{"formula": "fluorinated alpha-Al2O3(0001), 10.2 F/nm²", "case": "ligand transfer F* + SiCl(CH3)3 → Cl* + SiF(CH3)3, which hands Cl to a top Al atom (originally bonded to 2 O and 2 F), lateral cell area of 1.37 nm²", "xc": "ωB97M-V//r2SCAN+rVV10", "remark": "not checked against measurements; the starting site has a lower form", "energy of the most stable bound state found, relative to the separated reactants [eV]": -1.41, "ΔE_reaction, most strongly bound state found to noninteracting products [eV]": 1.21}
{"formula": "gaseous Zr(GeH3)(NMe2)3", "case": "name: tris(dimethylamido)(germyl)zirconium", "xc": "ωB97X-D3(BJ)", "Zr–Ge interatomic distance [Å]": 2.752, "zirconium–nitrogen distance (centre to ligand) [Å]": 2.019, "angle between the Zr–Ge and Zr–N bonds [deg]": 105, "θ(N–Zr–N) [deg]": 114}